DFT-r2SCAN gives CoNiSi (Pnma) an energy of the cheapest swap of two unlike atoms of -0.05 eV.

the study of a defect in DD-RSH-CAM (with r2SCAN+rVV10's lattice and size correction) predicts that interstitial H in cinnabar (HgS) (P3221) has a defect's donor level by DD-RSH-CAM, below the conduction-band bottom of 0.13 eV, a defect's acceptor level by DD-RSH-CAM, above the valence-band top of 2.23 eV, a defect's deepest level by DD-RSH-CAM, from the nearer band edge of 0.13 eV and a formation energy of interstitial H⁺ at the valence-band top, from H2 gas, by DD-RSH-CAM of -0.31 eV.

In the lab, MgTiO3 (hexagonal, R-3) shows a density of 4 g/cm³ (approximate). DFT-r2SCAN gives MgTiO3 perovskite (Pnma) a density of 4.06 g/cm³, an energy above competing phases of 81 meV/atom and a cohesive energy of 6.14 eV/atom.

DFT-r2SCAN predicts that Au2SiO3 (P2_12_12_1) has a density of 9.12 g/cm³, an energy above competing phases of 207 meV/atom and a cohesive energy of 4.65 eV/atom.